Calculated properties

compound & space group & case & functional & remark & result \\
\hline
amorphous In-Ga-Zn oxide (In:Ga:Zn = 3:2:1) & - & O atom (neighbours Ga at 1.87 Å (which has 4 O), Ga at 1.93 Å (4 O), In at 2.13 Å (6 O); 1.46 Å from the defect) at an O vacancy (charge +2; the missing O was bonded to 1 In and 2 Ga; nearest metals Ga at 1.7 Å, In at 2.4 Å, Ga at 2.9 Å, Ga at 3.0 Å and In at 3.4 Å) & r2SCAN with half a core hole & such values missed their lab check; a learned potential made the glass; includes a lasting rearrangement of the glass & chemical shift of the O K absorption edge onset vs. the same atom with the defect absent -0.15 eV; O K-edge absorption centroid shift relative to the same atom without the defect -0.40 eV \\
hexagonal Ti2AlN & P63/mmc & O bound to the Ti vacancy, O adjacent to 3 Al and 1 Ti, including the cost of creating the vacancy, H2O as O source with H2 as by-product, elemental reservoir for the removed Ti & RPBE on rescaled r2SCAN geometries & not checked against measurements & heat of solution without zero-point correction 2.34 eV; ZPE-corrected solution energy (ZPE from r2SCAN) 2.13 eV \\
an extra Ar atom in amorphous Ta36Si14N50 & - & in one cell, at the most stable site, with nearby atoms N 2.59, N 2.64, N 2.68, N 2.70, Ta 2.85, Si 2.87, N 2.88, N 2.90, Ta 2.93, N 2.95, Si 2.97, Ta 3.12, Ta 3.16, Ta 3.41 Å away, without zero-point energy & PBEsol on rescaled r2SCAN geometries & not checked against measurements; the glass itself settled at a site, which makes this unsure; a learned potential made the glass & ΔE_sol,min per atom (Ar gas reference) 2.70 eV \\
glassy GeSe & - & one H2O molecule, most favorable site in one cell, center to nearest glass atom 2.63 Å before insertion, shortest contact after insertion 2.17 Å for H–Se & r2SCAN+rVV10 & not checked against measurements; a learned potential made the glass & solution energy (relative to the free gas, negative if bound) -0.49 eV; zero-point energy correction to the solution energy 0.08 eV \\
ordered Hf0.5Zr0.5O2 & Pc & complex formed by an aluminum dopant on a zirconium site and an yttrium dopant on a zirconium site, polar orthorhombic phase, Hf and Zr in alternate (001) planes, charge -1, spin 1/2, about C1 symmetry, nucleus: Hf with 7 O at 2.06 to 2.32 Å, 3.58 Å from the atom with the most spin & r2SCAN on HSE06 geometries & this charge is never the stable one; the isotropic part lacks core polarization & Hf-177 isotropic HFCC -5.62 MHz; dipolar ¹⁷⁷Hf hyperfine coupling constant T (A∥ = a_iso + 2T) 0.32 MHz \\
GaAs (F-43m) with F on 6.25% of the As sites (1.4×10²¹ cm⁻³) & - & ordered uncharged dopants of point symmetry mm2, r2SCAN-optimized lattice of the undoped material, spin-orbit effects ignored & r2SCAN & not checked against measurements; the host is distorted throughout the cell & ΔE_VBM (doped minus undoped, host cores aligned) -0.186 eV; Bloch spectral weight of the VB edge 74 %; fluorine character of the valence band edge 0.7 %; doping-induced conduction band edge shift (aligned at the host cores) 0.213 eV; Bloch spectral weight of the CB edge 56 %; atom-projected weight of F at the conduction band edge EC 0.2 % \\
gaseous AlC8H22N3 in the saturated vapor over solid Al2(NHtBu)2(NMe2)4 & - & molecular crystal, space group P21/c, 2 formula units per primitive cell & PBE0-D4//rev-vdW-DF2 & the same calculation in rev-vdW-DF2 missed its lab check on differences between like compounds; melting and decomposition are ignored; this method overstates metal-organics' vapor pressures, on average over tenfold & amount fraction at the temperature at which the equilibrium vapour pressure is 1 Torr 1.4e-11 \\
N2H4(a) → NH2NH(a) + H(a) on the Mo(321) surface with a preadsorbed chlorine density of 7.2 atoms/nm² & - & cell cross-section 1.11 nm^2 & r2SCAN+rVV10//rev-vdW-DF2 & not checked against measurements & reaction energy relative to isolated adsorbed species, without coadsorbate interactions -0.63 eV \\
reaction TaBr5* + Si* -> TaBr4* + SiBr* on silicon-terminated TaSi2(10-12) precovered with 11.8 Si/nm² & - & cell cross-section 1.53 nm^2 & optB88-vdW//rev-vdW-DF2 & the same calculation in rev-vdW-DF2 missed its lab check on clean surfaces' barriers; the clean surface was searched harder than the layer & transition-state energy relative to that on the clean surface, both referenced to the gas phase 0.23 eV \\
antiferrodistortive STO & - & cadmium dopant on a titanium site, charge -1, spin 1/2, about C1 symmetry, nucleus: O with 1 Ti at 1.79 Å, 1 Cd at 2.15 Å and 4 Sr at 2.62 to 2.99 Å, 4.87 Å from the atom with the most spin & HSE06 & this charge is never the stable one; some of the distortion may be the host's own & smallest-magnitude principal value of the ¹⁷O hyperfine tensor -2.26 MHz; ¹⁷O principal hyperfine coupling constant (middle by magnitude) -2.36 MHz; oxygen-17 hyperfine interaction tensor eigenvalue farthest from zero -8.40 MHz; core contribution to the ¹⁷O Fermi contact term 1.64 MHz \\
cubic ordered AlSb0.75As0.25 & P-43m & nickel at an interstitial site, ordered alloy & HSE06 & a lower state may be missing; this method missed its lab check on levels & ZPL position for hole capture by a center of charge 0 0.75 eV \\
amorphous SiO2 with free surface OH in reconstructed form, with HCl added at 2.8 per nm² & - & recoil ejection of HCl from the surface, one trajectory at 0 K in a 1.45 nm² cell, HCl (no covalent bonds to the surface, Cl 1.35 Å under the highest atom) recoiling as a whole along the outward normal with 0.7143 eV & r2SCAN molecular dynamics & a learned potential made the glass & maximum slab-atom displacement d_max as the HCl clears the surface 0.21 Å \\
fivefold-coordinated site on ScF3(100) & - & ligand transfer F* + TiCl4 → Cl* + TiFCl3, which hands Cl to a top Sc atom (originally bonded to 5 F; already with 2 Cl in place of as many F), 1.62 nm^2 surface supercell & r2SCAN+rVV10 & other bonds change too & zero-point vibrational energy correction to the overall reaction energy, separated reactants to separated products 0.01 eV \\
cubic iron monoaluminide & Pm-3m & tensile loading in the [111] direction, uniaxial stress state & r2SCAN & a lower, probably false magnetic state was set aside; run without spin, though a magnetic state lies lower at the highest stress; past the first instability in r2SCAN & relative change in volume ΔV/V0 under 17.5% tensile strain 9.9 %; relative change in volume ΔV/V0 under 20% tensile strain 11.0 %; relative change in volume ΔV/V0 under 22.5% tensile strain 12.2 %; relative change in volume ΔV/V0 under 25% tensile strain 13.6 %; relative change in volume ΔV/V0 under 27.5% tensile strain 14.7 %; relative change in volume ΔV/V0 under 30% tensile strain 15.9 % \\
amorphous In-Ga-O with In:Ga = 2:1 & - & Ga atom (bonded to 4 O; to 5 O without the defect; 2.59 Å from the defect) at an O vacancy (charge +2; the missing O was bonded to 1 In and 2 Ga; nearest metals Ga at 2.6 Å, In at 2.7 Å, In at 2.9 Å, Ga at 2.9 Å and Ga at 3.5 Å) & r2SCAN & such values missed their lab check; a learned potential made the glass; includes a lasting rearrangement of the glass & ⁷¹Ga quadrupole coupling constant (C_Q) 14.9 MHz; asymmetry parameter η of the electric field gradient tensor 0.61 \\
short-circuited TiN(111)/Pca2_1-Hf0.5Zr0.5O2(001)/TiN(111) heterostructure with each electrode terminated by its N plane & - & 8 cation planes thick, ordered alloy, rock-salt TiN strained to fit the film, abrupt single-domain model, polarization counted from cubic fluorite, with 1 O added for each outermost cation at its top interface & r2SCAN+rVV10 & not checked against measurements; an electrode reconstructed; sensitive to spin; such voltages were far off in lab checks, mostly with the wrong sign & built-in bias from the top-minus-bottom electron barrier difference at zero electric displacement -0.21 V \\
Ge (001) (2×1 phase, H-capped elsewhere) & - & band of the wag of BH2 bonded to two Ge (one mode per cell) at the reacting site after the step B2H6(g) → BH3* + BH3(g) (at the two atoms of one dimer (bare Ge and bare Ge)), supercell cross-section 2.6 nm² & r2SCAN+rVV10 & not checked against measurements; the product may have lower forms & per-cell infrared absorption intensity for light polarized normal to the surface 2.8 km/mol \\
V_N–F pair near the Si3N4/GaN heterointerface on the polar faces & - & in the GaN, 3.9 Å away from interface 1 with Si3N4, gallium face (0001) & HSE06 & one site in one model & net spin magnetic moment in charge state 0 0.00 μ_B; shortest bond length of the F atom, to Ga, charge state 0 1.866 Å; net atomic charge on the F atom from IAO population analysis, charge state 0 -0.46 e \\
H2O2(a) → OOH(a) + H(a) on the Ir(111) surface with a preadsorbed chlorine density of 7.8 atoms/nm² & - & cell cross-section 1.03 nm^2 & harmonic transition-state theory on optB88-vdW//rev-vdW-DF2 & the same calculation in rev-vdW-DF2 missed its lab check on clean surfaces' barriers; the layer rearranges into a higher form than its reference, and a lower one may exist; the search may have missed a lower arrangement of the layer; may be too fast, as any rise to the separated fragments isn't counted; a reactant or product has no intact minimum & log10(k1/s⁻¹), forward step, T = 200 °C 3.8; log10(k1/s⁻¹), forward step, T = 300 °C 5.4; log10(k1/s⁻¹), forward step, T = 400 °C 6.6; common logarithm of the reaction probability per surface collision from the gas phase at 300 °C, layer blocking not included -6.3 \\
wurtzite GaN & P63mc & W on Ga's site, charge +1, spin 1, about C3v symmetry, nucleus: N with 3 Ga at 1.98 Å and 1 W at 2.03 Å, 2.03 Å from the atom with the most spin & HSE06 & - & isotropic hyperfine parameter A_iso of ¹⁴N -2.90 MHz; ¹⁴N anisotropic hyperfine constant b (A∥ = a + 2b) -1.09 MHz; ¹⁴N quadrupole coupling constant e²qQ/h -0.22 MHz; ηQ 0.00; Voronoi spin population of the atom 0.087 electrons; s-orbital spin population in the atom's PAW sphere -0.002 electrons \\
W_2 cluster on the clean m-ZrO2(-111) surface & - & lowest-energy isomer identified, without surface reaction & HSE06+D3(BJ)//r2SCAN+rVV10 & the same calculation in r2SCAN+rVV10 missed its lab check; rests on an intact structure that is metastable against reacting with the surface; the program warned about an electronic state & energy gain per atom on clustering of isolated adatoms (positive if clustering is favourable) 1.41 eV; detachment energy of one atom to an isolated adatom 2.83 eV; Eb/n relative to isolated gas-phase atoms (positive = bound) 3.85 eV \\
the reaction Co(EtCp)2* → Co(EtCp)* + (EtCp)* on Si-terminated CoSi2(111) precovered with 6.1 Co per nm² & - & 1.49 nm² cell & harmonic transition-state theory on RPBE//rev-vdW-DF2 & the path may rise further; only an estimate, as no saddle converged; may be too fast, as any rise to the separated fragments isn't counted & log10(k1/s⁻¹), forward step, T = 200 °C -2.2; log10(k1/s⁻¹), forward step, T = 300 °C 0.4; log10(k1/s⁻¹), forward step, T = 400 °C 2.2; log10 of the reactive sticking coefficient at 300 °C -18.2 \\
cubic hafnium nitride & Fm-3m & substrate-free layer, 1.75 nm thick, parallel to the (110) plane, 11-monolayer film, J ∥ [1-10], 300 K & PBEsol on rescaled r2SCAN geometries & not checked against measurements & ballistic conductance per width G/W at -0.2 eV relative to the Fermi level 19.7 G₀/nm; ballistic conductance per width G/W at -0.1 eV relative to the Fermi level 19.5 G₀/nm; ballistic conductance per width G/W at +0.1 eV relative to the Fermi level 21.0 G₀/nm; ballistic conductance per width G/W at +0.2 eV relative to the Fermi level 20.2 G₀/nm \\
rupture of the Si–O linkage of Si(OSiH3)(OH)F-OSiH3 (a molecular model of SiO2) on attack by HF together with H3PO4 in water & - & associative reaction path, 1 M etchant as a preformed complex, 3 added explicit waters & r2SCAN-D4/SMD//B3LYP-D4 & this method missed its lab check & activation free energy at 25 °C (largest rise from the reactants or any earlier minimum) 34.8 kJ mol⁻¹; log10 k (Eyring, per bond, k in s⁻¹, 25 °C, 1 M preassociated etchant) 6.7 \\
elementary step Ru(PF3)5* + * → Ru(PF3)4* + PF3* on Ru(0001) & - & - & harmonic transition-state theory on r2SCAN+rVV10//rev-vdW-DF2 & the same calculation in rev-vdW-DF2 missed its lab check on barriers; the saddle is mainly another motion than the bond's breaking & log10 of the reactive sticking coefficient at 300 °C -1.2 \\
zinc-blende ZnSe & F-43m & vacancy of Se, net spin 1 μB at charge +1 and 0 μB at charge 0 & r2SCAN & one charge is never the lowest (negative U); one vibration describes it poorly; such values missed their lab check & energy of the effective phonon mode at charge +1, 1D configuration coordinate for the +1/0 transition 8 meV; Huang–Rhys S of the final charge state 0 after a vertical transition at the geometry of charge state +1 95; energy of the effective phonon mode at charge 0, 1D configuration coordinate for the +1/0 transition 13 meV \\
amorphous In-Ga-O with In:Ga = 3:1 & - & O atom (bonded to 4 In at 2.11 to 2.31 Å), pristine, quenched model 5 & r2SCAN & such values missed their lab check; a learned potential made the glass & oxygen-17 quadrupolar coupling C_Q -2.26 MHz; asymmetry parameter η of the electric field gradient tensor 0.80 \\
a single Ir adatom on Al(111) under 1.5% of biaxial compression & - & - & PBEsol & not checked against measurements & adatom migration barrier for hopping in the most favourable direction 0.248 eV; exchange diffusion barrier with a surface atom 0.553 eV \\
silicon-doped GeO2 in the rutile (P42/mnm) structure (Si on 4.17% of Ge sites, 1.5×10²¹ Si atoms per cm³) & - & non-SOC calculation, ordered array of neutral impurities, host at its undoped r2SCAN lattice constants & TASK on r2SCAN geometries & not checked against measurements & Ω_cell × rms electron–dopant matrix element Mkk′ for k and k′ 0.73 Å⁻¹ apart at 1.54 eV from the band edge 43 eV Å³ \\
amorphous Sc2O3 & - & reaction Sc-O + HF → Sc-F + H-O of one molecule with one Sc-O bond, at one 2.11 Å bond picked for a low product, with the attacked Sc bonded to 6 O, and the leaving O to 4 Sc at angles of 101°, 104° and 113° to the bond & r2SCAN+rVV10 & this method missed its lab check on reaction energies; a learned potential made the glass; other bonds change too; the search is unsure in glasses with a metal; the molecule falls apart with no barrier; the attacked bond doesn't fully break & net reaction energy E_rxn (reference: molecule in vacuum and empty glass matrix, negative values favorable) -1.97 eV \\
amorphous In-Zn-O with In:Zn = 2:1 & - & O atom (bonded to 4 Zn; 3.45 Å from the defect) at an O vacancy with one H 3.7 Å away (charge -1; as H on metal; the missing O was bonded to 1 In and 2 Zn; the metals nearest to the vacant site are Zn at 1.7 Å, In at 1.8 Å, Zn at 1.8 Å, Zn at 3.0 Å and In at 3.4 Å) & r2SCAN & not checked against measurements; a learned potential made the glass; it may ionize in a larger cell; metals trap two of the electrons, and in HSE06 such forms are almost never as stable as charge +1; without the cell's charged background, about 0.2 eV higher per unit of positive charge; with the core hole its sign may differ & initial-state O 1s core-level binding energy shift relative to the O average in the defect-free film -0.14 eV; initial-state O 1s core-level binding energy shift relative to the same atom in the defect-free structure 0.01 eV \\
reaction Ti(N(CH3)2)2Cl2* → Ti(N(CH3)2)Cl2* + N(CH3)2* on Si-terminated C54-TiSi2(111) precovered with 5.1 I per nm² & - & cell cross-section 1.36 nm^2 & optB88-vdW//rev-vdW-DF2 & the same calculation in rev-vdW-DF2 missed its lab check on clean surfaces' barriers; the surface itself rearranges; any barrier to entering the layer is left out; only an estimate, as no saddle converged & ETS − E(gas-phase reactant) 0.06 eV \\